Formula & Space group & Case & Theory & Remark & Result \\
\hline
Ti adatom on TiSi$_{2}$(010) (C49 structure, Si-terminated) & - & ideal cut, lowest-energy termination & r2SCAN + transition-state theory with r2SCAN vibrations & this method missed its lab check on pure metals' adatoms; its lowest form is Si vacancy plus Ti on Si's site plus 2 × Si adatom; a lower path may exist; this ideal face wouldn't be stable in equilibrium & log10 of the defect's own diffusion coefficient in cm²/s at 300 °C (across [100]) -10.1; log10 of the surface mass-transport diffusivity δD in cm³/s at 100 °C (across [100], stoichiometric crystal) -33.2; log10 of the surface mass-transport diffusivity δD in cm³/s at 300 °C (across [100], stoichiometric crystal) -25.5; log10 of the surface mass-transport diffusivity δD in cm³/s at 400 °C (across [100], stoichiometric crystal) -23.3 \\
Al vacancy on Al-terminated D513 Ni2Al3(10-10) & - & ideal cut, lowest-energy termination & PBEsol + transition-state theory with r2SCAN vibrations & the same calculation in r2SCAN missed its lab check on pure metals' adatoms & log10 of the defect's own diffusion coefficient in cm²/s at 300 °C (along [010]) -14.7; log10 of the surface mass-transport diffusivity δD in cm³/s at 100 °C (along [010], stoichiometric crystal) -41.3; log10 of the surface mass-transport diffusivity δD in cm³/s at 300 °C (along [010], stoichiometric crystal) -30.0; log10 of the surface mass-transport diffusivity δD in cm³/s at 400 °C (along [010], stoichiometric crystal) -26.8 \\
single Al adatom on the fcc Al (100) surface & - & ideal cut & r2SCAN + transition-state theory with r2SCAN vibrations & this method missed its lab check & log10 of the defect's own diffusion coefficient in cm²/s at 300 °C -5.9; log10 of the surface mass-transport diffusivity δD in cm³/s at 100 °C -21.3; log10 of the surface mass-transport diffusivity δD in cm³/s at 300 °C -17.5; log10 of the surface mass-transport diffusivity δD in cm³/s at 400 °C -16.5 \\
Mo$_{3}$Si & Pm-3n & point defect V$_\text{Mo}$ & RPBE + transition-state theory with r2SCAN vibrations & the same calculation in r2SCAN missed its lab check on diffusion in compounds & log10 of the defect's own diffusion coefficient in cm²/s at 300 °C -13.7 \\
the Al adatom on Al-terminated θ-CuAl2(110) & - & top atoms shifted to the lowest form found in the cut's own cell & RPBE + transition-state theory with r2SCAN vibrations & the same calculation in r2SCAN missed its lab check on pure metals' adatoms & log10 of the defect's own diffusion coefficient in cm²/s at 300 °C (along [1-11]) -7.4; log10 of the surface mass-transport diffusivity δD in cm³/s at 100 °C (along [1-11], stoichiometric crystal) -21.4; log10 of the surface mass-transport diffusivity δD in cm³/s at 300 °C (along [1-11], stoichiometric crystal) -17.8; log10 of the surface mass-transport diffusivity δD in cm³/s at 400 °C (along [1-11], stoichiometric crystal) -16.8 \\
Rh vacancy on Si-terminated B20 RhSi(110) & - & ideal cut, lowest-energy termination & r2SCAN + transition-state theory with r2SCAN vibrations & this method missed its lab check on pure metals' adatoms; a lower path may exist & log10 of the defect's own diffusion coefficient in cm²/s at 300 °C (along [001]) -20.9; log10 of the surface mass-transport diffusivity δD in cm³/s at 100 °C (along [001], stoichiometric crystal) -49.0; log10 of the surface mass-transport diffusivity δD in cm³/s at 300 °C (along [001], stoichiometric crystal) -35.1; log10 of the surface mass-transport diffusivity δD in cm³/s at 400 °C (along [001], stoichiometric crystal) -31.3 \\
AuAl & P2$_{1}$/m & point defect Al$_\text{i}$, cell with β = 92° & r2SCAN + transition-state theory with r2SCAN vibrations & this method missed its lab check on diffusion in compounds; a lower path may exist & log10 of the defect's own diffusion coefficient in cm²/s at 300 °C (across (001)) -9.2 \\
Al$_{3}$Ir & P6$_{3}$/mmc & point defect Al$_\text{i}$ & RPBE + transition-state theory with r2SCAN vibrations & the same calculation in r2SCAN missed its lab check on diffusion in compounds; may depend on the cell's size; may not be converged with the cell's size; the crystal distorts easily, so it may depend on the cell; an unusually large prefactor, for which the harmonic approximation is untested & log10 of the defect's own diffusion coefficient in cm²/s at 300 °C (along c) -13.0 \\
Al$_{3}$Ni & Pnma & complex of one Al atom on an Ni site and one Ni vacancy & RPBE + transition-state theory with r2SCAN vibrations & the same calculation in r2SCAN missed its lab check on diffusion in compounds; a lower path may exist & log10 of the defect's own diffusion coefficient in cm²/s at 300 °C (along b) -18.6 \\
Al$_{3}$Sc & Pm-3m & complex of one Sc atom on an Al site and one Al vacancy & r2SCAN + transition-state theory with r2SCAN vibrations & this method missed its lab check on diffusion in compounds & log10 of the defect's own diffusion coefficient in cm²/s at 300 °C -12.9 \\
ScSi & Cmcm & point defect V$_\text{Sc}$ & PBEsol + transition-state theory with r2SCAN vibrations & the same calculation in r2SCAN missed its lab check on diffusion in compounds & log10 of the defect's own diffusion coefficient in cm²/s at 300 °C (along a) -21.0 \\
CaSi & Cmcm & complex of one Si atom on an Ca site and one Ca vacancy & RPBE + transition-state theory with r2SCAN vibrations & the same calculation in r2SCAN missed its lab check on diffusion in compounds; a lower path may exist & log10 of the defect's own diffusion coefficient in cm²/s at 300 °C (along a) -10.1 \\
Al adatom on Al-terminated D023 Al3Zr(001) & - & ideal cut, lowest-energy termination & r2SCAN + transition-state theory with r2SCAN vibrations & this method missed its lab check on pure metals' adatoms; this ideal face wouldn't be stable in equilibrium & log10 of the defect's own diffusion coefficient in cm²/s at 300 °C -7.0 \\
NiSi & Pnma & point defect Si$_\text{i}$ & r2SCAN + transition-state theory with r2SCAN vibrations & this method missed its lab check on diffusion in compounds; its lowest form is Si on Ni's site plus Ni interstitial & log10 of the defect's own diffusion coefficient in cm²/s at 300 °C (along a) -15.9 \\
the Rh vacancy on Rh-terminated Pnma Rh2Si(100) & - & ideal cut, lowest-energy termination & PBEsol + transition-state theory with r2SCAN vibrations & the same calculation in r2SCAN missed its lab check on pure metals' adatoms; a lower path may exist; a lower form of the defect may exist & log10 of the defect's own diffusion coefficient in cm²/s at 300 °C (across [010]) -22.3; log10 of the surface mass-transport diffusivity δD in cm³/s at 100 °C (across [010], stoichiometric crystal) -44.6; log10 of the surface mass-transport diffusivity δD in cm³/s at 300 °C (across [010], stoichiometric crystal) -32.0; log10 of the surface mass-transport diffusivity δD in cm³/s at 400 °C (across [010], stoichiometric crystal) -28.6 \\
the Rh vacancy on Al/Rh-terminated CsCl-type RhAl(211) & - & ideal cut & RPBE + transition-state theory with r2SCAN vibrations & the same calculation in r2SCAN missed its lab check on pure metals' adatoms; this ideal face wouldn't be stable in equilibrium & log10 of the defect's own diffusion coefficient in cm²/s at 300 °C (along [01-1]) -20.7 \\
Zr2Si & I4/mcm & Zr vacancy & RPBE + transition-state theory with r2SCAN vibrations & the same calculation in r2SCAN missed its lab check on diffusion in compounds & log10 of the defect's own diffusion coefficient in cm²/s at 300 °C (in the basal plane) -15.3 \\
CoSi$_{2}$ & Fm-3m & point defect Co$_\text{i}$ & PBEsol + transition-state theory with r2SCAN vibrations & the same calculation in r2SCAN missed its lab check on diffusion in compounds; the vibrations may not be converged with the k-points & log10 of the defect's own diffusion coefficient in cm²/s at 300 °C -24.1 \\
the Si adatom on Y-terminated CrB-type YSi(010) & - & ideal cut, lowest-energy termination & r2SCAN + transition-state theory with r2SCAN vibrations & this method missed its lab check on pure metals' adatoms; this ideal face wouldn't be stable in equilibrium & log10 of the defect's own diffusion coefficient in cm²/s at 300 °C (across [001]) -23.7 \\
Al surface vacancy on CrB-structured HfAl(001) with mixed Al–Hf termination & - & ideal cut & RPBE + transition-state theory with r2SCAN vibrations & the same calculation in r2SCAN missed its lab check on pure metals' adatoms; this ideal face wouldn't be stable in equilibrium & log10 of the defect's own diffusion coefficient in cm²/s at 300 °C (along [100]) -8.0; log10 of the surface mass-transport diffusivity δD in cm³/s at 100 °C (along [100], stoichiometric crystal) -30.3; log10 of the surface mass-transport diffusivity δD in cm³/s at 300 °C (along [100], stoichiometric crystal) -23.2; log10 of the surface mass-transport diffusivity δD in cm³/s at 400 °C (along [100], stoichiometric crystal) -21.3 \\
the Al adatom on La-terminated C15 Al2La(331) & - & ideal cut, lowest-energy termination & PBEsol + transition-state theory with r2SCAN vibrations & the same calculation in r2SCAN missed its lab check on pure metals' adatoms; this ideal face wouldn't be stable in equilibrium & log10 of the defect's own diffusion coefficient in cm²/s at 300 °C (along [-110]) -12.1 \\
Al vacancy on Al/Mo-terminated A15 Mo3Al(100) & - & ideal cut, lowest-energy termination & PBEsol + transition-state theory with r2SCAN vibrations & the same calculation in r2SCAN missed its lab check on pure metals' adatoms; a lower path may exist; this ideal face wouldn't be stable in equilibrium & log10 of the defect's own diffusion coefficient in cm²/s at 300 °C (along the faster of two perpendicular surface axes) -18.8; log10 of the surface mass-transport diffusivity δD in cm³/s at 100 °C (along the faster of two perpendicular surface axes, stoichiometric crystal) -68.9; log10 of the surface mass-transport diffusivity δD in cm³/s at 300 °C (along the faster of two perpendicular surface axes, stoichiometric crystal) -47.3; log10 of the surface mass-transport diffusivity δD in cm³/s at 400 °C (along the faster of two perpendicular surface axes, stoichiometric crystal) -41.3 \\
Al$_{8}$Mo$_{3}$ & C2/m & point defect V$_\text{Al}$, cell with β = 101° & PBEsol + transition-state theory with r2SCAN vibrations & the same calculation in r2SCAN missed its lab check on diffusion in compounds & log10 of the defect's own diffusion coefficient in cm²/s at 300 °C (along b) -7.7 \\
Ta adatom on D0_22 Al$_{3}$Ta(101) (Al-terminated) & - & ideal cut, lowest-energy termination & RPBE + transition-state theory with r2SCAN vibrations & the same calculation in r2SCAN missed its lab check on pure metals' adatoms; its lowest form is Ta on Al's site plus Al adatom; a lower path may exist; this ideal face wouldn't be stable in equilibrium & log10 of the defect's own diffusion coefficient in cm²/s at 300 °C (across [010]) -21.5; log10 of the surface mass-transport diffusivity δD in cm³/s at 100 °C (across [010], stoichiometric crystal) -42.0; log10 of the surface mass-transport diffusivity δD in cm³/s at 300 °C (across [010], stoichiometric crystal) -31.0; log10 of the surface mass-transport diffusivity δD in cm³/s at 400 °C (across [010], stoichiometric crystal) -27.9 \\